With GGA-PBEsol, we obtain for NbMoN2 in P-3m1 (+3% biaxial strain in the (11-20) plane, other dimensions held) a N(E) within ~0.2 eV of EF of 0.435 states/eV per atom, an E(ε) − E(0) of 46.86 meV/atom and an average in-plane stress (σxx + σyy)/2 (tensile > 0) of 23.11 GPa.